Simulation summary

| crystal | space group | theory | remark | heat of formation [eV atom⁻¹] |
|---|---|---|---|---|
| monoclinic Zr<sub>2</sub>Sn<sub>3</sub>Se<sub>10</sub> | C2/m, no. 12 | PET-OMAD-S (machine-learned potential) | doubtful: it includes the strain energy of another functional's geometry | -0.70 |